Computed values

KAlSe$_{2}$O$_{8}$ (C2/m)
functional: SevenNet-0 (machine-learned potential)
modulus of rigidity (Hill average): 21.41 GPa
E$_{VRH}$: 52.89 GPa
isotropic Poisson ratio (VRH): 0.235
longitudinal sound velocity v$_{l}$ (polycrystalline): 4.391 km s⁻¹
polycrystalline transverse sound velocity: 2.583 km s⁻¹
Debye temperature Θ$_{D}$ from the average sound velocity: 344.2 K

In4PAsBi2 (P-42m)
functional: PET-OMAD-S (machine-learned potential)
modulus of rigidity (Hill average): 17.38 GPa
E$_{VRH}$: 46.20 GPa
elastic stiffness c11: 59.92 GPa
elastic stiffness c12: 36.73 GPa
elastic stiffness c13: 37.48 GPa
elastic stiffness c33: 61.37 GPa

BaSr7Sn16 (Pm)
functional: PET-OMAD-S (machine-learned potential)
modulus of rigidity (Hill average): 12.19 GPa
E$_{VRH}$: 31.69 GPa
highest Γ-point phonon frequency of the simulation cell: 171.8 cm⁻¹
energy relative to the composition-weighted average of BaSn$_{2}$ and SrSn$_{2}$ in their Pnma forms: 5.529 meV atom⁻¹
isotropic Poisson ratio (VRH): 0.300
longitudinal sound velocity v$_{l}$ (polycrystalline): 2.691 km s⁻¹

CsBeCl3 (C2/m)
functional: PET-OMat-S (machine-learned potential)
modulus of rigidity (Hill average): 3.97 GPa
E$_{VRH}$: 10.37 GPa
isotropic Poisson ratio (VRH): 0.305
longitudinal sound velocity v$_{l}$ (polycrystalline): 2.305 km s⁻¹
polycrystalline transverse sound velocity: 1.220 km s⁻¹
Debye temperature Θ$_{D}$ from the average sound velocity: 129.4 K

CsMgCuSe$_{2}$ (Cmme)
functional: MACE-MPA-0 (machine-learned potential)
modulus of rigidity (Hill average): 8.25 GPa
E$_{VRH}$: 20.93 GPa
isotropic Poisson ratio (VRH): 0.269
longitudinal sound velocity v$_{l}$ (polycrystalline): 2.521 km s⁻¹
polycrystalline transverse sound velocity: 1.417 km s⁻¹
Debye temperature Θ$_{D}$ from the average sound velocity: 150.0 K

Ba$_{2}$Ag$_{2}$In (Immm)
functional: PET-MAD-S 1.6 (machine-learned potential)
modulus of rigidity (Hill average): 12.33 GPa
E$_{VRH}$: 32.63 GPa
isotropic Poisson ratio (VRH): 0.323
longitudinal sound velocity v$_{l}$ (polycrystalline): 2.722 km s⁻¹
polycrystalline transverse sound velocity: 1.392 km s⁻¹
Debye temperature Θ$_{D}$ from the average sound velocity: 146.9 K

AgCaAsS$_{4}$ (I-4)
functional: MACE-MPA-0 (machine-learned potential)
modulus of rigidity (Hill average): 5.39 GPa
E$_{VRH}$: 14.91 GPa
elastic stiffness c11: 41.62 GPa
elastic stiffness c12: 26.28 GPa
elastic stiffness c13: 17.26 GPa
elastic stiffness c33: 18.04 GPa

Na2CdGeSe4 (I-42m)
functional: PET-OMat-S (machine-learned potential)
modulus of rigidity (Hill average): 8.18 GPa
E$_{VRH}$: 21.88 GPa
elastic stiffness c11: 26.94 GPa
elastic stiffness c12: 21.79 GPa
elastic stiffness c13: 9.39 GPa
elastic stiffness c33: 74.89 GPa

In$_{3}$PAs$_{2}$ (Imm2)
functional: PET-MAD-S 1.6 (machine-learned potential)
modulus of rigidity (Hill average): 25.71 GPa
E$_{VRH}$: 67.29 GPa
isotropic Poisson ratio (VRH): 0.308
empirical-model Hv: 3.883 GPa
longitudinal sound velocity v$_{l}$ (polycrystalline): 4.189 km s⁻¹
polycrystalline transverse sound velocity: 2.205 km s⁻¹

HfLi$_{2}$ (P6/mmm)
functional: PET-MAD-S 1.6 (machine-learned potential)
modulus of rigidity (Hill average): 25.26 GPa
E$_{VRH}$: 65.01 GPa
elastic stiffness c11: 74.11 GPa
elastic stiffness c12: 38.03 GPa
elastic stiffness c13: 28.83 GPa
elastic stiffness c33: 124.4 GPa

V4SiC2S (P-6m2)
functional: PET-OMat-S (machine-learned potential)
modulus of rigidity (Hill average): 117.6 GPa
E$_{VRH}$: 291.4 GPa
elastic stiffness c11: 321.0 GPa
elastic stiffness c12: 86.36 GPa
elastic stiffness c13: 140.3 GPa
elastic stiffness c33: 301.9 GPa

HfPt$_{7}$ (Fm-3m)
functional: MACE-MPA-0 (machine-learned potential)
modulus of rigidity (Hill average): 69.42 GPa
E$_{VRH}$: 190.0 GPa
elastic stiffness c11: 301.6 GPa
elastic stiffness c12: 211.1 GPa
elastic stiffness c44: 92.48 GPa
isotropic Poisson ratio (VRH): 0.369

HfAg2Zn (Fm-3m)
functional: MACE-MPA-0 (machine-learned potential)
modulus of rigidity (Hill average): 23.93 GPa
E$_{VRH}$: 66.80 GPa
elastic stiffness c11: 116.9 GPa
elastic stiffness c12: 102.0 GPa
elastic stiffness c44: 49.52 GPa
isotropic Poisson ratio (VRH): 0.396

Cs$_{2}$PdS$_{2}$ (Immm)
functional: PET-OMAD-S (machine-learned potential)
modulus of rigidity (Hill average): 16.82 GPa
E$_{VRH}$: 43.31 GPa
isotropic Poisson ratio (VRH): 0.288
longitudinal sound velocity v$_{l}$ (polycrystalline): 3.297 km s⁻¹
polycrystalline transverse sound velocity: 1.799 km s⁻¹
Debye temperature Θ$_{D}$ from the average sound velocity: 197.0 K

Hf$_{2}$Te$_{2}$Se$_{5}$S$_{3}$ (P1)
functional: SevenNet-l3i5+D3(BJ) (machine-learned potential)
modulus of rigidity (Hill average): 16.79 GPa
E$_{VRH}$: 42.77 GPa
highest Γ-point phonon frequency of the simulation cell: 300.7 cm⁻¹
energy relative to the composition-weighted average of HfTeSe$_{4}$ and HfTeS$_{4}$ in their C2/m forms: -3.033 meV atom⁻¹
isotropic Poisson ratio (VRH): 0.274

FeRhCo$_{4}$ (Amm2)
functional: MACE-MPA-0 (machine-learned potential)
modulus of rigidity (Hill average): 72.06 GPa
E$_{VRH}$: 190.3 GPa
isotropic Poisson ratio (VRH): 0.321
longitudinal sound velocity v$_{l}$ (polycrystalline): 5.432 km s⁻¹
polycrystalline transverse sound velocity: 2.791 km s⁻¹
Debye temperature Θ$_{D}$ from the average sound velocity: 408.7 K

CuGaTeSe (Cc)
functional: PET-OMAD-S (machine-learned potential)
modulus of rigidity (Hill average): 24.65 GPa
E$_{VRH}$: 64.92 GPa
highest Γ-point phonon frequency of the simulation cell: 228.3 cm⁻¹
energy relative to the composition-weighted average of CuGaSe$_{2}$ and CuGaTe$_{2}$ in their I-42d forms: 10.08 meV atom⁻¹
isotropic Poisson ratio (VRH): 0.317
longitudinal sound velocity v$_{l}$ (polycrystalline): 3.959 km s⁻¹

InGaAl2Sb4 (C2/m)
functional: MACE-MPA-0 (machine-learned potential)
modulus of rigidity (Hill average): 20.39 GPa
E$_{VRH}$: 53.35 GPa
highest Γ-point phonon frequency of the simulation cell: 196.5 cm⁻¹
isotropic Poisson ratio (VRH): 0.308
longitudinal sound velocity v$_{l}$ (polycrystalline): 3.503 km s⁻¹
polycrystalline transverse sound velocity: 1.844 km s⁻¹

TiAgBr$_{6}$ (P-1)
functional: DFT-PBEsol
modulus of rigidity (Hill average): 5.49 GPa
E$_{VRH}$: 14.36 GPa
isotropic Poisson ratio (VRH): 0.308
longitudinal sound velocity v$_{l}$ (polycrystalline): 2.121 km s⁻¹
polycrystalline transverse sound velocity: 1.118 km s⁻¹
Debye temperature Θ$_{D}$ from the average sound velocity: 119.8 K

RbAlSi (P6$_{3}$/mmc)
functional: DFT-PBEsol
modulus of rigidity (Hill average): 23.04 GPa
E$_{VRH}$: 56.26 GPa
elastic stiffness c11: 103.0 GPa
elastic stiffness c12: 32.05 GPa
elastic stiffness c13: 5.33 GPa

Cs$_{4}$K$_{3}$RbTe$_{4}$ (P-43m)
functional: DFT-PBEsol
modulus of rigidity (Hill average): 4.50 GPa
E$_{VRH}$: 12.03 GPa
highest Γ-point phonon frequency of the simulation cell: 95.73 cm⁻¹
energy relative to the composition-weighted average of CsRbTe and CsKTe in their F-43m forms: 0.345 meV atom⁻¹
isotropic Poisson ratio (VRH): 0.338
longitudinal sound velocity v$_{l}$ (polycrystalline): 2.346 km s⁻¹

La$_{2}$NiCuC (P4/mmm)
functional: hybrid DFT (HSE06)
modulus of rigidity (Hill average): 35.75 GPa
E$_{VRH}$: 94.20 GPa
elastic stiffness c11: 155.0 GPa
elastic stiffness c12: 37.12 GPa
elastic stiffness c13: 46.86 GPa
elastic stiffness c33: 212.4 GPa

WVGeSi3 (Cm)
functional: PET-OMAD-S (machine-learned potential)
modulus of rigidity (Hill average): 146.8 GPa
E$_{VRH}$: 349.0 GPa
isotropic Poisson ratio (VRH): 0.189
longitudinal sound velocity v$_{l}$ (polycrystalline): 6.867 km s⁻¹
polycrystalline transverse sound velocity: 4.254 km s⁻¹
Debye temperature Θ$_{D}$ from the average sound velocity: 588.5 K

caesium niobate (CsNbO$_{3}$) (P4mm)
functional: DFT-PBEsol
modulus of rigidity (Hill average): 31.15 GPa
E$_{VRH}$: 81.22 GPa
elastic stiffness c11: 148.4 GPa
elastic stiffness c12: 95.49 GPa
elastic stiffness c13: 45.70 GPa

Cr$_{3}$VCN (Imm2)
functional: MACE-MPA-0 (machine-learned potential)
modulus of rigidity (Hill average): 81.84 GPa
E$_{VRH}$: 214.8 GPa
isotropic Poisson ratio (VRH): 0.312
longitudinal sound velocity v$_{l}$ (polycrystalline): 6.844 km s⁻¹
polycrystalline transverse sound velocity: 3.574 km s⁻¹
Debye temperature Θ$_{D}$ from the average sound velocity: 551.4 K

CdHg$_{5}$S$_{4}$Te$_{2}$ (P3m1)
functional: DFT-PBEsol
modulus of rigidity (Hill average): 14.09 GPa
E$_{VRH}$: 38.72 GPa
elastic stiffness c11: 71.15 GPa
elastic stiffness c12: 44.05 GPa
elastic stiffness c13: 37.78 GPa
elastic stiffness c33: 80.17 GPa

Zn$_{5}$S$_{4}$Te (R3m)
functional: SevenNet-0+D3(BJ) (machine-learned potential)
modulus of rigidity (Hill average): 20.31 GPa
E$_{VRH}$: 55.44 GPa
elastic stiffness c11: 98.76 GPa
elastic stiffness c12: 56.69 GPa
elastic stiffness c13: 47.05 GPa
elastic stiffness c33: 116.1 GPa

WTi$_{4}$C$_{5}$ (I4/m)
functional: PET-OMAD-S (machine-learned potential)
modulus of rigidity (Hill average): 170.9 GPa
E$_{VRH}$: 424.0 GPa
elastic stiffness c11: 540.5 GPa
elastic stiffness c12: 151.2 GPa
elastic stiffness c13: 119.7 GPa
elastic stiffness c33: 585.3 GPa

Mg$_{3}$HgIr$_{2}$Cu$_{6}$ (R3m)
functional: PET-MAD-S 1.6 (machine-learned potential)
modulus of rigidity (Hill average): 55.95 GPa
E$_{VRH}$: 145.2 GPa
highest Γ-point phonon frequency of the simulation cell: 324.4 cm⁻¹
energy relative to the composition-weighted average of Mg$_{2}$IrCu$_{3}$ and Hg$_{2}$IrCu$_{3}$ in their R-3m forms: -21.60 meV atom⁻¹
isotropic Poisson ratio (VRH): 0.297
longitudinal sound velocity v$_{l}$ (polycrystalline): 4.432 km s⁻¹

SrCaO$_{2}$ (R-3m)
functional: rigid-ion Morse (force field)
modulus of rigidity (Hill average): 52.00 GPa
E$_{VRH}$: 132.0 GPa
elastic stiffness c11: 158.9 GPa
elastic stiffness c12: 54.12 GPa
elastic stiffness c13: 71.01 GPa
elastic stiffness c33: 147.0 GPa

Mn$_{5}$S$_{2}$Te$_{3}$ (R3m)
functional: PET-OMat-S (machine-learned potential)
remark: not the ground state
modulus of rigidity (Hill average): 9.92 GPa
E$_{VRH}$: 26.64 GPa
elastic stiffness c11: 42.43 GPa
elastic stiffness c12: 19.83 GPa
elastic stiffness c13: 18.70 GPa
elastic stiffness c33: 56.07 GPa

Mo$_{2}$IrAl$_{9}$ (P312)
functional: PET-MAD-S 1.6 (machine-learned potential)
modulus of rigidity (Hill average): 81.77 GPa
E$_{VRH}$: 202.2 GPa
elastic stiffness c11: 217.8 GPa
elastic stiffness c12: 90.58 GPa
elastic stiffness c13: 65.69 GPa
elastic stiffness c33: 274.4 GPa